Simulation summary

Compound & Space group & Case & Theory & Surface energy σ [J/m²] \\
\hline
HfO$_{2}$ (100) surface & No. 31 & 8.5 Å film & MACE-MPA-0 (machine-learned potential) & 1.71 \\